Simulation summary

Compound  Symmetry  Case  Method  Strain normal to the (11-20) plane [%]
InGaAs$_{2}$  P3m1  -0.75% isotropic strain within the (11$\bar{2}$0) plane  DFT (r2SCAN)  0.503